[HSE06] La(OH)Br2 in P21/m: theoretical minimum direct band gap = 5.27 eV, theoretical energy gap including spin-orbit interaction = 4.68 eV, theoretical lowest direct energy gap with spin–orbit effects = 5.18 eV